Calculated properties

Task: estimate the r2SCAN+rVV10 result for antipolar orthorhombic (Pbca) ZrO2 with La on 6.25% of cation sites, compensating vacancies on 1.56% and uncompensated vacancies on 3.12% of O sites (unstressed, disorder represented by a single Zr30La2O61 quasirandom cell).
Answer: effective coordination number of La 6.1, mean bond length of La 2.417 Å, effective coordination number of Zr 6.5, mean bond length of Zr 2.145 Å, effective coordination number of O 3.3 and mean bond length of O 2.149 Å

Task: estimate the HSE06 on r2SCAN geometries result for La-doped InGaZnO4 (R3m, 11.1% of Zn sites substituted, 1.4×10²¹ cm⁻³) (Ga and Zn ordered into separate layers, periodic impurities in the neutral charge state, lattice vectors from r2SCAN before doping, SOC off) (remark: not checked against measurements).
Answer: Fermi level above the conduction band edge 1.336 eV

Task: estimate the optB88-vdW//rev-vdW-DF2 result for the reaction Ru(acac)3* → Ru(acac)2* + acac* on Ru(10-15) precovered with 10.6 B per nm² (1.69 nm² cell, acac: acetylacetonate) (remark: the same calculation in rev-vdW-DF2 missed its lab check on clean surfaces' barriers; the surface itself rearranges; the search may have missed a lower arrangement of the layer; the clean surface was searched harder than the layer; DFT didn't follow the whole path; it binds differently on the clean surface).
Answer: energy of the transition state less that on the clean surface, both relative to the gas 2.42 eV

Task: estimate the PBEsol result for boundary diffusion of Si along the Σ13 (431)[-111] symmetric tilt GB in body-centered cubic W (remark: the same calculation in r2SCAN missed its lab check).
Answer: segregation energy from its most stable site in bulk W (negative if bound) -1.08 eV

Q: What does r²SCAN give for an O atom (neighbours Ga at 1.89 Å (which has 4 O), In at 2.21 Å (4 O), In at 2.30 Å (6 O), In at 2.35 Å (4 O); 2.48 Å from the defect) at an O vacancy holding two H (charge 0; as two H on metals; the missing O was bonded to 1 In and 2 Ga; nearest metals Ga at 2.0 Å, In at 2.1 Å, Ga at 2.5 Å, In at 3.0 Å and Ga at 3.4 Å) in amorphous mixed oxide of indium, gallium and zinc in the atomic proportions 2:3:1 (remark: such values missed their lab check; a learned potential made the glass)?
A: The quadrupole coupling C_Q of ¹⁷O is -1.88 MHz and the field-gradient asymmetry η is 0.85.

Task: estimate the r2SCAN on HSE06 geometries result for P on Si's site next to Ti on Si's site in beta-Si3N4 (P63/m) (charge -2, spin 1/2, about C1 symmetry, nucleus: Si with 4 N at 1.67 to 1.77 Å, 2.96 Å from the atom with the most spin) (remark: the isotropic part lacks core polarization).
Answer: isotropic ²⁹Si hyperfine coupling a -22.2 MHz and axial ²⁹Si hyperfine coupling b (A∥ = a + 2b) -0.80 MHz

Q: What does RPBE ΔSCF on r2SCAN+rVV10 geometries give for a C atom (bonded to 3 H and Si) of intact adsorbed SiMeCl3 on adsorbate-free Mo (110) facet (coverage = 0.89/nm2) (remark: its lab check passed, but had no case like this; at best metastable, as a reacted form is lower)?
A: The core-level C 1s binding energy (from the Fermi level, calibrated to one measured line) is 284.99 eV.

Q: What does HSE06 on r2SCAN geometries give for an O atom (bonded to 2 In, 1 Ga and 1 Zn; 3.07 Å from the defect) at an O vacancy (charge 0; the missing O was bonded to 3 In; nearest metals In at 1.5 Å, In at 2.2 Å, In at 2.6 Å, In at 3.5 Å and Zn at 3.5 Å) in amorphous mixed oxide of indium, gallium and zinc in the atomic proportions 5:1:6 (remark: such values missed their lab check; a learned potential made the glass; includes a lasting rearrangement of the glass)?
A: The quadrupole coupling C_Q of ¹⁷O is 4.21 MHz.

Task: estimate the HSE06 ΔSCF on r2SCAN+rVV10 geometries result for a Cl atom (bonded to Mo, and to Zr of the surface; Cl-Mo 2.70 Å, Cl-surface Zr 2.56 Å) of intact adsorbed MoOCl4 on bare monoclinic ZrO2(-111) (coverage 0.75 per nm²) (remark: its lab check passed, but had no case like this; partly dissociated, with a bond stretched by over 18%).
Answer: core-level Cl 2p3/2 binding energy (from the vacuum level of the adsorbate-free surface, calibrated to one measured line) 203.30 eV

Q: What does RPBE//rev-vdW-DF2 give for the reaction SiCl4* → SiCl3* + Cl* on Ni-terminated δ-Ni2Si(100) (axes b < a < c) precovered with 5.7 CO per nm² (A = 1.05 nm²) (remark: the layer rearranges into a higher form than its reference, and a lower one may exist; it binds differently on the clean surface; the clean surface's value is doubtful)?
A: The energy of the transition state less that on the clean surface, both relative to the gas is 1.01 eV.

Task: estimate the r2SCAN on HSE06 geometries result for N on C's site next to S on C's site in C (Fd-3m) (charge 0, spin 1/2, about Cs symmetry, nucleus: C with 4 C at 1.54 to 1.56 Å, 2.47 Å from the atom with the most spin, mean of 2 alike) (remark: this charge is never the stable one; in a test radical the isotropic part was over 25% off the all-electron value).
Answer: isotropic ¹³C hyperfine coupling a 52.3 MHz and axial ¹³C hyperfine coupling b (A∥ = a + 2b) 0.45 MHz

Task: estimate the r²SCAN result for an In atom (bonded to 7 O; 3.93 Å from the defect) at an O vacancy holding one H (charge +1; as H on metal; the missing O was bonded to 3 In and 1 Zn; nearest metals In at 2.0 Å, Zn at 2.0 Å, In at 2.3 Å, In at 2.4 Å and Ga at 3.2 Å) in amorphous mixed oxide of indium, gallium and zinc in the atomic proportions 2:1:1 (remark: such values missed their lab check, which had only other elements; a learned potential made the glass).
Answer: quadrupole coupling C_Q of ¹¹⁵In 240 MHz and field-gradient asymmetry η 0.89

Q: What does DD-r2SCAN give for Fe on Ga's site next to interstitial Be in wurtzite GaN (P63mc) (in its lowest form at each charge) (remark: not checked against measurements)?
A: The transition level above valence band (+1/0) is 3.35 eV, the pressure coefficient of the transition level's height above the valence band (+1/0) is 21 meV/GPa and the pressure coefficient of the transition level's depth below the conduction band (+1/0) is 17 meV/GPa.

Task: estimate the RPBE at r2SCAN's lattice result for an Al-for-Sc substitution adjacent to a Zr-for-Sc substitution (Al_{Sc}–Zr_{Sc}) in cubic Sc2O3 (charge -1, C1 symmetry, atom: the defect's Al, with 6 O as neighbours).
Answer: single-atom (Einstein) wavenumber (stiffest axis, with all other atoms held, 80-site cell, one k-point) 429 cm-1

Task: estimate the r2SCAN with HSE06 band edges result for interstitial Mo in rutile GeO2 (P42/mnm) (remark: a lower state may be missing; an unsure finite-size correction).
Answer: zero phonon line (hole capture at charge +2) 2.07 eV, relaxation energy (hole capture at charge +2) 0.89 eV, mean phonon energy (hole capture at charge +2) 75 meV, lower bound on the Huang Rhys factor (hole capture at charge +2) 11.9, classical barrier to nonradiative capture (hole capture at charge +2) 0.39 eV and emission width at 300 K (hole capture at charge +2) 0.64 eV

Task: estimate the r²SCAN result for substitutional niobium on an tungsten site in a-W64B20N16 (averaged over the different sites) (remark: a learned potential made the glass).
Answer: Bader charge of Nb 1.20 e, Bader volume of Nb 12.5 Å³, magnetic moment of Nb 0 μB and distance from Nb to its nearest atom 2.12 Å